Computed values

crystal & space group & theory & energy of formation [eV/atom] \\
\hline
rhombohedral Cd₂HgZn₂Se₅ & R3m & r2SCAN & -0.66 \\